Computed values

PBEsol+DMFT gives a (100)-oriented Mn₂MoB₄ surface (Immm) (7.5 Å film) a max. long-lived d moment (PM state) of 2.821 Bohr magnetons and a maximum instantaneous local moment of a d shell of 3.139 Bohr magnetons.
PBEsol+DMFT gives NiPd₂Sc₃ (P4/mmm) a max. long-lived d moment (PM state) of 0.056 Bohr magnetons and a maximum instantaneous local moment of a d shell of 1.022 Bohr magnetons.